LDA predicts that the (100) surface plane of orthorhombic tungsten molybdenum nitride (WMoN₂) in Pnnm (slab thickness = 7.3 Å) has a WF of 4.88 eV.
r2SCAN gives the (001) surface of Cu2Sb-type MnAlGe in P4/nmm (11.7 Å film) (remark: doubtful) a WF of 4.71 eV.
PBEsol predicts that the (11-20) surface plane of rhombohedral NiAl₃ intermetallic in R-3m (slab thickness = 7.1 Å) has a WF of 4.28 eV.
AM05 gives the (010) surface plane of orthorhombic zirconium platinum silicide (ZrPtSi) in Pnma (slab thickness = 5.9 Å) a WF of 4.12 eV.